Calculated properties

Task: estimate the RPBE result for O at the asymmetric 31° grain boundary (-5 -3 4)/(-3 2 1) in θ-CuAl2 (lowest-energy decoration found, 3.63 solute atoms per nm²) (remark: not checked against measurements; the solute changed the boundary's structure).
Answer: segregation energy from its most stable site in bulk CuAl2 (negative if bound) (mean per solute atom) -0.32 eV